According to LDA, the (110) facet of CaMgLa2 [P4mm] (film 7.8 angstroms in thickness) has a work function of 3.0 eV.
At the HSE06 level, the (110) facet of CaCuAs [I4_1md] (film 5.8 angstroms in thickness) shows a calculated band gap of 1.1 eV.
At the r²SCAN+rVV10 level, the point defect Cr_In (site 1 of 2) in epsilon-indium(II) selenide (dopant: Cr, 6.25%) shows a lattice constant a of 4.021 Å, a lattice constant c of 16.66 Å, a mean distance from the doped site to its 4 nearest neighbours of 2.528 Å and a change in volume per atom of -0.979 %.
At the LDA level, Bi3Te2Se2 [C2/m] shows a density of states within about 0.4 eV of the Fermi level of 0.370 states/eV per atom, a shear modulus (Hill average) of 11.86 GPa, a Young's modulus (Hill average) of 31.97 GPa and a Poisson's ratio (Hill average) of 0.348.
According to HSE06, AgBi2O3F [P2_1/m] has a calculated band gap of 2.9 eV.
At the TASK level, Ir8In [I4/mmm] shows a density of states within about 0.2 eV of the Fermi level of 1.079 states/eV per atom.
At the r²SCAN level, the (11-20) surface of RhAl3 [P63/mmc] (6.4 Å film) (remark: doubtful) shows a work function of 4.6 eV.
At the HSE06 level, ZnHfN2 [R-3m] shows a formation energy of -1.0 eV per atom.